tetragonal ordered Ba₂SrAl₀.₅Ga₀.₅O [No. 139] was studied in TPSS (remark: doubtful: it includes the strain energy of another functional's geometry), where its excess enthalpy over a mechanical mixture of P4/mmm Ba₂SrAlO and P4/mmm Ba₂SrGaO equals 0.148 meV per atom.